Relaxed structures from a DFT study of the reaction IrCl(CO)3* → IrCl(CO)2* + CO* on Ir(111) precovered with 3.9 C2H5 per nm²

They can include metastable forms and reference structures, such as a clean host or a free molecule. Learned potentials proposed many of the starting structures, and made any amorphous part.

A slab (C8H20Ir96), relaxed in rev-vdW-DF2 with the first 64 atoms held:
124
Lattice="10.9144 0 0 -5.4572 9.4522 0 0 0 30" pbc="T T F"
Ir 1.364 0.788 6
Ir 4.093 0.788 6
Ir 6.822 0.788 6
Ir 9.55 0.788 6
Ir 0 3.151 6
Ir 2.729 3.151 6
Ir 5.457 3.151 6
Ir 8.186 3.151 6
Ir -1.364 5.514 6
Ir 1.364 5.514 6
Ir 4.093 5.514 6
Ir 6.822 5.514 6
Ir -2.729 7.877 6
Ir 0 7.877 6
Ir 2.729 7.877 6
Ir 5.457 7.877 6
Ir 0 0 8.228
Ir 2.729 0 8.228
Ir 5.457 0 8.228
Ir 8.186 0 8.228
Ir -1.364 2.363 8.228
Ir 1.364 2.363 8.228
Ir 4.093 2.363 8.228
Ir 6.822 2.363 8.228
Ir -2.729 4.726 8.228
Ir 0 4.726 8.228
Ir 2.729 4.726 8.228
Ir 5.457 4.726 8.228
Ir -4.093 7.089 8.228
Ir -1.364 7.089 8.228
Ir 1.364 7.089 8.228
Ir 4.093 7.089 8.228
Ir 0 1.575 10.456
Ir 2.729 1.575 10.456
Ir 5.457 1.575 10.456
Ir 8.186 1.575 10.456
Ir -1.364 3.938 10.456
Ir 1.364 3.938 10.456
Ir 4.093 3.938 10.456
Ir 6.822 3.938 10.456
Ir -2.729 6.301 10.456
Ir 0 6.301 10.456
Ir 2.729 6.301 10.456
Ir 5.457 6.301 10.456
Ir -4.093 8.665 10.456
Ir -1.364 8.665 10.456
Ir 1.364 8.665 10.456
Ir 4.093 8.665 10.456
Ir 1.364 0.788 12.684
Ir 4.093 0.788 12.684
Ir 6.822 0.788 12.684
Ir 9.55 0.788 12.684
Ir 0 3.151 12.684
Ir 2.729 3.151 12.684
Ir 5.457 3.151 12.684
Ir 8.186 3.151 12.684
Ir -1.364 5.514 12.684
Ir 1.364 5.514 12.684
Ir 4.093 5.514 12.684
Ir 6.822 5.514 12.684
Ir -2.729 7.877 12.684
Ir 0 7.877 12.684
Ir 2.729 7.877 12.684
Ir 5.457 7.877 12.684
Ir 5.467 0.015 14.902
Ir 8.212 0.002 14.913
Ir 4.108 2.35 14.907
Ir 6.827 2.35 14.907
Ir -1.358 2.366 14.919
Ir 1.364 2.351 14.896
Ir -2.708 4.73 14.944
Ir -0.008 4.714 14.909
Ir 2.732 4.719 14.895
Ir 5.47 4.721 14.893
Ir -4.099 7.098 14.899
Ir -1.36 7.083 14.89
Ir 1.371 7.089 14.891
Ir 4.099 7.104 14.899
Ir -2.733 9.441 14.905
Ir 5.457 9.438 14.927
Ir 5.426 6.259 17.047
Ir -1.312 8.674 17.041
Ir 0.032 1.557 17.073
Ir 2.725 1.573 17.066
Ir 8.198 1.575 17.072
Ir 1.387 3.928 17.074
Ir 4.097 3.933 17.068
Ir 6.82 3.928 17.063
Ir -2.73 6.287 17.105
Ir 0.028 6.305 17.061
Ir 2.727 6.283 17.061
Ir 1.377 8.652 17.063
Ir 5.47 1.572 17.235
Ir -1.339 3.924 17.233
Ir -4.047 8.635 17.195
Ir 4.09 8.652 17.221
H -3.017 6.688 18.963
C -3.531 7.744 19.049
C 5.349 1.685 19.364
C -1.195 4.058 19.363
C 3.998 8.512 19.352
H 6.438 7.455 19.534
H -1.618 8.663 19.549
H 4.282 1.568 19.608
H 5.625 2.718 19.629
H -0.764 5.051 19.575
H 4.508 7.574 19.622
H 2.937 8.364 19.601
H -0.441 3.313 19.663
H 0.169 0.418 19.891
H 9.481 1.168 19.905
H 7.656 4.592 19.869
H 0.507 9.099 19.876
H 7.269 0.842 19.951
H 8.001 2.859 19.974
C -2.622 8.52 19.989
C 10.024 0.237 20.127
C 6.196 0.692 20.138
C 8.43 3.857 20.142
H 2.422 0.065 20.199
H -2.493 7.982 20.945
H 9.941 0.055 21.215
H 6.027 0.811 21.226
H 8.623 3.958 21.227
